First-principles data

[HSEsol] CdZn3Se4 (P-43m): magnetic moment = 0.00 μB/atom
[DFT (r2SCAN)] SrPdP (P63/mmc): formation energy = -1.12 eV/atom